Computed values

crystal; symmetry; case; method; result
Pt₂SnO₆; P2/m; temperature: 300; HSE06 hybrid DFT; "largest principal value of the lattice thermal conductivity tensor at 300 K (HSE06, phonon BTE) 92.97 W/(m·K); average lattice thermal conductivity without isotope scattering at 300 K from the Boltzmann transport equation using HSE06 43.36 W/(m·K); proportion of heat-carrying phonon scattering due to 4-phonon interactions at 300 K (Peierls-Boltzmann equation, HSE06 hybrid functional) 4.0 %; thermal-conductivity-weighted median phonon mean free path at 300 K from HSE06 BTE calculations 158.0 nm; κL along a at 300 K (HSE06, BTE) 17.17 W/(m·K); HSE06 phonon thermal conductivity in the b direction at 300 K from Boltzmann transport theory 92.97 W/(m·K)"
AgZnBeAlSe₄(100) slab; I4̄; -; r2SCAN meta-GGA; surface energy γ 0.91 J m-2
Pr2GaAl2Ge; Pmm2; -; r2SCAN with the coupling to phonons; Sommerfeld constant γ from r2SCAN 6.91 mJ/(mol K²)
MgBe₃Te₄; I4̄2m; -; r2SCAN+rVV10; "ρ 4.66 g/cm3; decomposition energy ΔEd (compound minus competing phases) 48 meV atom⁻¹; cohesive energy Ec 3.48 eV atom⁻¹"
Cu(CO₂)(BF₄); C2; -; r2SCAN+U+rVV10; "ρ 2.33 g/cm3; decomposition energy ΔEd (compound minus competing phases) 84 meV atom⁻¹"
LuNbO3; Ima2; -; r2SCAN meta-GGA; calculated Kane energy EP of the lowest direct interband transition 1.16 eV
ScSbO₄; I4̄m2; temperature: 300; r2SCAN meta-GGA; "max. principal κL (300 K, BTE, r2SCAN) 27.00 W/(m·K); r2SCAN-BTE orientationally averaged lattice thermal conductivity at 300 K in the isotopically pure limit 23.09 W/(m·K); four-phonon (4ph) share of scattering among the phonons responsible for heat transport at 300 K from the Peierls–Boltzmann equation in r2SCAN 4.3 %; phonon mean free path at 50% cumulative lattice thermal conductivity at 300 K (BTE, r2SCAN) 57.0 nm; lattice thermal conductivity along the a axis at 300 K from the Boltzmann transport equation with r2SCAN 27.00 W/(m·K); BTE-calculated b-direction phonon thermal conductivity κph at 300 K in r2SCAN 27.00 W/(m·K)"
Sc₄C₃; I4̄3d; -; Boltzmann equation in r2SCAN; "r2SCAN BTE lattice thermal conductivity at 300 K, averaged over x, y and z 10.60 W/(m·K); worst-direction phonon thermal conductivity kph at 300 K (Boltzmann transport, r2SCAN) 10.60 W/(m·K); κL,max/κL,min at 300 K (r2SCAN, BTE) 1.00; r2SCAN Boltzmann-equation mean phonon linewidth relative to frequency at 300 K 1.04 %; ratio of coherence conductivity κc to total lattice thermal conductivity κL at 300 K (BTE with the r2SCAN functional) 7.31 %"
ZnMnGa₄S₈; P4̄; -; HSE06 hybrid DFT; "thermal-conductivity-weighted median phonon mean free path at 300 K from HSE06 BTE calculations 148.3 nm; proportion of heat-carrying phonon scattering due to 4-phonon interactions at 300 K (Peierls-Boltzmann equation, HSE06 hybrid functional) 8.3 %"
ZnFeO2; Fdd2; -; r2SCAN+U; "ρ 5.25 g/cm3; decomposition energy ΔEd (compound minus competing phases) 54 meV atom⁻¹"
Cs₃Ag₂; C2/m; -; DFT (PBEsol); "modulus of rigidity (G) 3 GPa; modulus of elasticity in tension 7 GPa"
Ge₅Te₃SeS; R3m; temperature: 300, bands: hse06, carriers: electrons, doping: 19; AMSET without the carriers' screening of phonons (r2SCAN's bands fitted to HSE06's, with spin-orbit coupling); "Seebeck coefficient calculated with AMSET at 300 K and an electron concentration of 10¹⁹ cm⁻³ -236 μV/K; (S²σ)_max (n-type, T = 300 K, AMSET) 34.8 μW/(cm K²); AMSET-calculated best-axis power factor (PF) at 300 K, maximized over electron concentration 44.4 μW/(cm K²); best-to-worst-axis S²σ ratio at 300 K from AMSET, at the electron concentration that maximizes the best-axis S²σ 1.5; peak n-type ZT at 300 K with an assumed lattice thermal conductivity 0.61"
ScHfIr₄BeAl; P4/mmm; -; DFT (PBEsol); net magnetization 0.00 μ_B/atom
Ti3Ni20P6; Fm-3m; -; PBEsol, from the Fermi surface; mean plasma frequency 1.53 eV
Mg3CdSb8; C222; temperature: 600, bands: hse06, carriers: holes, doping: 19; AMSET without the carriers' screening of phonons (r2SCAN's bands fitted to HSE06's, with spin-orbit coupling); "polar optical phonon scattering rate of holes in the pure crystal at 600 K 61.4 per ps; AMSET-predicted Seebeck coefficient α at nh = 10¹⁹ cm⁻³ and T = 600 K 448 μV/K"
NaBiSe₂(101̄4) slab; R3̄m; -; r2SCAN+rVV10; ionization potential (IP) 5.03 eV